Simulation summary

rhombohedral Hf2Ru3Sb2 (R3m) by r2SCAN + SOC => SOC-induced split-off energy of the valence band 0.063 eV, spin splitting ΔEVB 0.00 meV, valence-band linear Rashba/Dresselhaus spin-splitting coefficient 0.13 eV Å, conduction band spin-splitting energy 26 meV
orthorhombic BaMgPd (Pnma) by r²SCAN => nearest-neighbour bond length d(Mg–Pd) 2.75 Å, nearest-neighbour bond length d(Ba–Pd) 3.32 Å
triclinic C12H7F4I2NO (P-1) by r2SCAN+rVV10 => unsigned quadrupole coupling constant (QCC) of N 1.94 MHz, highest nuclear quadrupole resonance frequency of nitrogen 1.54 MHz
rhombohedral Mn3Cr(PO4)6 (R3) by r2SCAN+U => bulk modulus B0 75 GPa
tetragonal MgHf2Mo (P4/mmm) by r²SCAN => average imaginary part of the interband relative permittivity (800–2500 nm) 28
hexagonal Y3Mg3CuGaAl (P-6) by r²SCAN => width of the photon-energy range with hyperbolic dispersion 0.00 eV, average imaginary part of the interband relative permittivity (800–2500 nm) 38
tetragonal ordered Cs0.5K0.5ClF (I4mm) by r²SCAN => E_above_hull 23 meV per atom, cohesive energy per atom 2.97 eV atom⁻¹, volumetric mass density 3.02 g/cm^3
NbO2F (P-1) by r2SCAN shifted to the HSE06 gap => E_onset (direct absorption, α = 1/μm) 4.00 eV, calculated optical absorption onset relative to Eg 1.16 eV, E_onset (direct absorption, α = 10/μm) 4.25 eV, α at 589 nm (direct transitions only) 0.00 per μm, limiting efficiency of a 0.5-micrometre-thick solar cell based on the direct absorption spectrum 0.4 %
tetragonal Cs2PbBrCl3 (I4mm) by r2SCAN+rVV10 => nearest-neighbour bond length d(Pb–Cl) 2.80 Å, nearest-neighbour bond length d(Pb–Br) 3.02 Å, nearest-neighbour bond length d(Cs–Cl) 3.42 Å, nearest-neighbour bond length d(Cs–Br) 3.48 Å
FeNi4Cu3 (I4/mmm) by r²SCAN => total magnetic moment per atom 0.6 μB/atom
Nb3SeI4Cl3 (P3m1) by r2SCAN+rVV10 => energy offset between the first and second valence bands 0.00 eV
La2Rh5InB2 (P4/mbm) by r²SCAN => Re εr at 633 nm wavelength 6.1, imaginary permittivity ε″ at 633 nm 17